Q: What does PET-OMAD-S (machine-learned potential) give for tetragonal HgCd4Se5 (space group I-4, tetragonal)?
A: The elastic constant C44 is 21.70 GPa, the Poisson's ratio (Hill average) is 0.369, the longitudinal speed of sound in a polycrystal is 3.395 km/s, the transverse speed of sound in a polycrystal is 1.548 km/s and the elastic Debye temperature is 170.5 K.

Task: estimate the HSE result for tetragonal ZnAl2SiP4 (space group I-42m, tetragonal) (using the ZnGa2SiP4 cell parameters).
Answer: calculated smallest direct gap 2.155 eV

Q: What does DFT-LDA give for Co2NiGe2 (space group R3m)?
A: The density of states within about 0.2 eV of the Fermi level is 0.474 states/eV per atom.

Task: estimate the HSE result for trigonal MgZrTeO6 (space group P312, trigonal).
Answer: calculated band gap 4.3 eV